DFT results

r2SCAN run on SrAg2O2 [I41/amd] finished: dE_g/dP = -4.2 meV/GPa, computed derivative of the band gap with respect to ln V = 0.27 eV, computed slope of the minimum direct gap vs. ln(V/V_0) = 0.27 eV, bulk modulus = 64.7 GPa
r2SCAN run on cubic Na-Sr-Sn compound Na10SrSn12 [I-43m, #217] finished: dE_g/dP = 22.4 meV/GPa, computed derivative of the band gap with respect to ln V = -0.52 eV, computed slope of the minimum direct gap vs. ln(V/V_0) = -0.55 eV, bulk modulus = 23.2 GPa
r2SCAN run on cubic Sc-Ru-Ga compound Sc6Ru7Ga16 [Fm-3m, #225] finished: V_zz at the Sc nucleus = 4.25 ×10²¹ V/m², EFG asymmetry (Sc) = 0.00, absolute value of the nuclear quadrupole coupling constant of scandium = 22.6 MHz, max. NQR freq. (Sc) = 4.85 MHz
r2SCAN run on cubic Sc-Pd-Au-Sn compound ScPdAuSn [F-43m, #216] finished: mean Bader basin volume V_Bader of Sc = 10.8 Å³, mean Bader basin volume V_Bader of Pd = 20.5 Å³, mean Bader basin volume V_Bader of Au = 23.1 Å³, mean Bader basin volume V_Bader of Sn = 19.4 Å³